Q: What does r²SCAN+rVV10 give for a C atom (bonded to 2 H, N and C; one of 4 alike) of intact adsorbed Hf(NEtMe)4 on InGaZnO4 (amorphous, 6.9 surface OH per nm²) (surface coverage 0.43 nm⁻²) (remark: one small patch, and a learned potential made the glass; the surface is metastable, as it has a lower form; at best metastable, as a reacted form is lower)?
A: The C–H bond length is 1.10 Å, the C–N bond length is 1.48 Å, the r(C-C) is 1.52 Å and the Δz above the uppermost heavy atom of the adsorbate-free surface is 1.7 Å.

Task: estimate the r²SCAN+rVV10 result for a C atom (in CH3Zn; bonded to 3 H and Zn) of the adsorbed product of the step O-H* + ZnMe2 → O-ZnMe* + CH4 on hydroxylated (0001) surface of wurtzite ZnO with 5.6 bridging OH groups per nm² (surface coverage 0.92 nm⁻²) (remark: the slab has an unscreened polarization field; the product may have lower forms).
Answer: C–H bond length 1.09 Å, C–Zn bond length 1.94 Å and Δz above the uppermost heavy atom of the adsorbate-free surface 3.4 Å

Q: What does r²SCAN+rVV10 give for a C atom (bonded to 3 H and C; one of 3 alike) of intact adsorbed tBuOH on pristine (010) facet of Pnma NiSi (smallest lattice constant b) (surface coverage 0.89 nm⁻²) (remark: the thin slab distorts; the surface is metastable, as it has a lower form)?
A: The C–H bond length is 1.09 Å, the r(C-C) is 1.51 Å and the Δz above the uppermost heavy atom of the adsorbate-free surface is 3.2 Å.

Q: What does r²SCAN+rVV10 give for a C atom (in C2H6Al; bonded to 3 H and Al; C-Al 1.99 Å) of the adsorbed product of the step O-H* + AlMe3 → O-AlMe2* + CH4 on hydroxylated bixbyite Y2O3(111) surface with 3.1 bridging OH groups per nm² (surface coverage 0.52 nm⁻²) (remark: the product may have lower forms)?
A: The C–H bond length is 1.10 Å and the Δz above the uppermost heavy atom of the adsorbate-free surface is 2.5 Å.